- TaNbO5 [Pm]: HSE06@PBE computed direct gap E$_{g}$,dir 4.273 eV
- Sn$_{3}$Zn$_{2}$O$_{5}$ [I4/mmm]: DFT (LDA) atomic volume 14.9 Å^3/atom
- MnI2 [C2/m]: DFT (LDA) (remark: doubtful: it includes the strain energy of another functional's geometry) enthalpy of formation -0.50 eV per atom [observed: MnI2 (P-3m1): formation enthalpy -59.3 kcal/mol (298 K)]
- Ru6Rh7Co [P3m1]: optB88-vdW (remark: doubtful: it includes the strain energy of another functional's geometry) enthalpy of formation 0.03 eV per atom